DFT-r2SCAN gives Rb2HfO2F2 in I4/mmm a mass per unit volume of 5.73 g/cm^3, a decomposition energy ΔE_d (compound minus competing phases) of 40 meV atom⁻¹ and an energy of cohesion of 5.42 eV/atom.